First-principles data

monoclinic hafnium oxide (P2₁/c, no. 14), Ti_{Hf}-Hᵢ associate, charge +1, atom: Hf with 7 O at 2.06 to 2.21 Å and 1 H at 2.46 Å, 2.5 Å from the defect
functional: r²SCAN
ground-state partial charge on hafnium from Bader analysis: 2.65 e
change in Hf Bader charge relative to the perfect crystal: 0.00 e

reaction Ru(EtCp)2(g) + 37/2 O2(g) → Ru(s) + 14 CO2(g) + 9 H2O(g)
functional: CCSD(T) with measured sublimation enthalpies
ΔrH(298 K): -81.28 eV

SiO on the Al-terminated (110) surface of Al₃Ti
functional: r2SCAN+rVV10//rev-vdW-DF2
remark: the same calculation in rev-vdW-DF2 missed its lab check; some starts fell apart, so it may be short-lived
adsorption energy ΔE_ads (exothermic negative): -2.84 eV
formation energy relative to H₂O(g), SiH₄(g) and H₂(g): -1.08 eV

SiOCH model surface of methylated a-SiO₂ (2.8 Si-CH₃/nm², 1.4 OH/nm²), reaction OH* + MeSO3H → O3SMe* + H2O (MeSO3H = methanesulfonic acid), 1.45 nm² supercell, gas pressure 10 Pa
functional: transition-state theory on rev-vdW-DF2//r2SCAN+rVV10
remark: this method missed its lab check on sticking probabilities; a higher saddle may lie on the way; a lower path may exist; one patch of a glass that a learned potential made; the saddle covers only part of the step; the slab may have a lower form
Ea(from adsorbed state, 250 °C) in the Arrhenius rate law: 0.98 eV
log10 of the forward rate constant from the adsorbed state (s⁻¹) at 250 °C: 2.9
lg(k_rev/s⁻¹), T = 250 °C: 4.5
lg of the reactive collision probability at the surface at 250 °C: -7.0

OH adsorbed on Cl-terminated Si(100)-(2×1) with one Cl per dimer atom, molecular adsorption, coverage 0.85 nm⁻²
functional: r2SCAN+rVV10
remark: at best metastable, as a reacted form is lower in r2SCAN+rVV10; a bond of the surface opens
total Bader charge summed over the adsorbate atoms, net of nuclear charge: -0.84 e
vacuum energy level shift on adsorption: -0.20 eV
magnitude of the net Hirshfeld spin moment on the adsorbate: 0.00 μB

gas-phase reaction Zr(iPr)Cl3 → ZrHCl3 + propene
functional: ωB97M(2)//PBE0-D3(BJ)
remark: not checked against measurements
ΔH(298 K) of reaction: 128.3 kJ/mol

sapphire (alumina), Co_{Al} defect, uncharged defects at 1E20/cm3, mean over crystal directions
functional: PBEsol (partly with r2SCAN force constants) + T-matrix and Boltzmann transport
remark: the same calculation in r2SCAN missed its lab check
lattice thermal conductivity κL at 200 K: 62.0 W/(m·K)
lattice thermal conductivity κL at 400 K: 23.8 W/(m·K)
lattice thermal conductivity κL at 600 K: 15.3 W/(m·K)

amorphous In-Ga oxide (In:Ga = 3:1), O atom (bonded to 1 In and 2 Ga; 3.43 Å from the defect) at interstitial H (charge +1; as a hydroxyl; nearest metals In at 2.4 Å, Ga at 2.7 Å, In at 2.7 Å, In at 2.8 Å and In at 2.9 Å)
functional: r²SCAN
remark: not checked against measurements; a learned potential made the glass; without the cell's charged background, about 0.2 eV higher per unit of positive charge; with the core hole its sign may differ
O 1s binding energy shift in the initial-state approximation, relative to the O mean in the pristine film: 0.52 eV
O 1s binding energy shift without final-state effects, relative to the same atom in the absence of the defect: 0.16 eV